compound  symmetry  case  method  result  measured
rock-salt BaSe  -  +3.6% [111] uniaxial strain, lateral dimensions fixed  DFT-PBEsol  lowest optical-branch frequency at the BZ center (negative for an imaginary mode) 97.23 1/cm; one-third of the trace of the high-frequency dielectric tensor 5.394; long-wavelength index of refraction (isotropic average) 2.322; double refraction (ne − no) 0.019  unstrained BaSe (cubic, Fm-3m): refractive index 2.268 (at 589 nm, 298 K); unstrained BaSe (rock-salt, Fm-3m): electronic permittivity 4.9
tetragonal GaSb  P4/mmm  under 6 GPa  PET-OMAD-S (machine-learned potential)  lowest optical-branch frequency at the BZ center (negative for an imaginary mode) 84.43 1/cm  -
cubic V4Ni4PbSi3  P-43m  -  MACE-MPA-0 (machine-learned potential)  lowest optical-branch frequency at the BZ center (negative for an imaginary mode) 96.31 1/cm  -
rhombohedral B2Al2Sb3As  R3m  -  DFT-PBE  lowest optical-branch frequency at the BZ center (negative for an imaginary mode) 41.54 1/cm  -
CuAu-type In0.5Ga0.5As  -  -  PET-OMAD-S (machine-learned potential)  lowest optical-branch frequency at the BZ center (negative for an imaginary mode) 53.43 1/cm  -
orthorhombic YScInN3  Imm2  -  DFT-PBE  lowest optical-branch frequency at the BZ center (negative for an imaginary mode) 112.9 1/cm; one-third of the trace of the high-frequency dielectric tensor 9.572; long-wavelength index of refraction (isotropic average) 3.094  -
orthorhombic Cd2GaTaP4  Pmm2  -  DFT-PBEsol  lowest optical-branch frequency at the BZ center (negative for an imaginary mode) 35.62 1/cm  -
tetragonal ordered Cd0.5Zn0.5O  P-4m2  lattice fixed to that of MgZnO2  SevenNet-0 (machine-learned potential)  lowest optical-branch frequency at the BZ center (negative for an imaginary mode) 71.80 1/cm  -
NiO  -  nanosheet, in-plane εxx = εyy = -1%  rigid-ion Morse (force field)  lowest optical-branch frequency at the BZ center (negative for an imaginary mode) 503.1 1/cm  -
IrNbS  Pmn21  -  PET-MAD-S 1.6+D3(BJ) (machine-learned potential)  lowest optical-branch frequency at the BZ center (negative for an imaginary mode) 103.8 1/cm  -
trigonal ordered InP0.5Sb0.5  P3m1  under 3 GPa  DFT (LDA)  lowest optical-branch frequency at the BZ center (negative for an imaginary mode) 26.72 1/cm  -
CdPb4Se5  I-4m2  -  PET-OMAD-S (machine-learned potential)  lowest optical-branch frequency at the BZ center (negative for an imaginary mode) -38.21 1/cm  -
tetragonal RbMg2AsSe  I-4m2  under biaxial strain of -1.5% in the (001) plane  PET-OMAD-S+D3(BJ) (machine-learned potential)  lowest optical-branch frequency at the BZ center (negative for an imaginary mode) 25.07 1/cm  -
trigonal ordered Cd0.25Zn0.75S0.625Se0.375  P3m1  -  Stillinger-Weber (force field)  lowest optical-branch frequency at the BZ center (negative for an imaginary mode) 30.13 1/cm  -
monoclinic PtRu2CoSi4  Pm  -  SevenNet-0 (machine-learned potential)  lowest optical-branch frequency at the BZ center (negative for an imaginary mode) 85.81 1/cm  -
orthorhombic AuAg2Sn3  Cmmm  -  PET-OMat-S (machine-learned potential)  lowest optical-branch frequency at the BZ center (negative for an imaginary mode) -25.51 1/cm  -
Cd4Hg2S5Te  P3m1  -  Stillinger-Weber (force field)  lowest optical-branch frequency at the BZ center (negative for an imaginary mode) 30.32 1/cm  -
monoclinic HfPtSe4  P2/m  -  PBE+D3(BJ)  lowest optical-branch frequency at the BZ center (negative for an imaginary mode) -84.09 1/cm  -
tetragonal TlAlAs2  P4/mmm  under 4.5 GPa  revPBE  lowest optical-branch frequency at the BZ center (negative for an imaginary mode) 46.02 1/cm  -
chalcopyrite CuGaSe2  I-42d  at 4 GPa  DFT-PBEsol  lowest optical-branch frequency at the BZ center (negative for an imaginary mode) 56.60 1/cm  -
trigonal SrSn2Si2  P-3m1  -  PET-OMat-S (machine-learned potential)  lowest optical-branch frequency at the BZ center (negative for an imaginary mode) 77.36 1/cm  -
antifluorite Mg2Pb  -  uniaxial strain ∥ [001]: +3%  DFT-PBEsol  lowest optical-branch frequency at the BZ center (negative for an imaginary mode) 167.9 1/cm  -
CuScO2  P63/mmc  on the lattice of CuGaO2  DFT-PBEsol  lowest optical-branch frequency at the BZ center (negative for an imaginary mode) 13.16 1/cm; one-third of the trace of the high-frequency dielectric tensor 6.719; long-wavelength index of refraction (isotropic average) 2.592  -
orthorhombic HfZr2NbO8  Pmm2  -  MACE-MPA-0 (machine-learned potential)  lowest optical-branch frequency at the BZ center (negative for an imaginary mode) -53.45 1/cm  -
hexagonal ordered W0.5Mo0.5Te2  P-6m2  -  PBE+D3(BJ)  lowest optical-branch frequency at the BZ center (negative for an imaginary mode) 29.72 1/cm  -
hexagonal VSiC2  P63mc  -  PET-OMAD-S (machine-learned potential)  lowest optical-branch frequency at the BZ center (negative for an imaginary mode) 118.1 1/cm  -
monoclinic Ru2IrNiSi8  P2/m  -  PET-OMat-S (machine-learned potential)  lowest optical-branch frequency at the BZ center (negative for an imaginary mode) 59.43 1/cm  -
monoclinic BaPbZr2O6  Cm  -  MACE-MPA-0 (machine-learned potential)  lowest optical-branch frequency at the BZ center (negative for an imaginary mode) -35.43 1/cm  -
rhombohedral Al2O3  R3m  uniaxial strain ∥ [0001]: +1.6%  DFT-PBE  lowest optical-branch frequency at the BZ center (negative for an imaginary mode) 215.1 1/cm; one-third of the trace of the high-frequency dielectric tensor 3.288; long-wavelength index of refraction (isotropic average) 1.813; double refraction (ne − no) -0.028  unstrained Al2O3 (corundum, R-3c): size of the birefringence 0.008 (single crystal, visible); unstrained Al2O3 (phase not stated): electronic permittivity 3.05, refractive index 1.76 (at 760 nm)
cubic LiRuZn2  Fm-3m  -  MACE-MPA-0 (machine-learned potential)  lowest optical-branch frequency at the BZ center (negative for an imaginary mode) 141.3 1/cm  -
rhombohedral ordered Sr0.5Ca0.5O  R-3m  under 4 GPa  DFT-r2SCAN  lowest optical-branch frequency at the BZ center (negative for an imaginary mode) 150.9 1/cm  -
VSnS4  -  nanosheet, lattice fixed to that of NbSnS4  CHGNet 0.3.0 (machine-learned potential)  lowest optical-branch frequency at the BZ center (negative for an imaginary mode) -151.1 1/cm  -